Task: estimate the derived from r2SCAN and from AFQMC on cohesion (with the RPA's size correction) result for BeZnSi2P4 (I-4).
Answer: cohesive energy density (CED) by auxiliary-field QMC 0.2239 eV/Å³

Q: What does derived from r2SCAN and from AFQMC on cohesion (with the RPA's size correction) give for CaB2C6 (Fmm2)?
A: The cohesive energy density (CED) by auxiliary-field QMC is 0.5906 eV/Å³.

Q: What does derived from r2SCAN and from AFQMC on cohesion (with the RPA's size correction) give for Na2HgGeSe4 (I-42m)?
A: The cohesive energy density (CED) by auxiliary-field QMC is 0.1162 eV/Å³.

Task: estimate the derived from r2SCAN and from AFQMC on cohesion (with the RPA's size correction) result for NaLiZnS2 (P3m1).
Answer: cohesive energy density (CED) by auxiliary-field QMC 0.1823 eV/Å³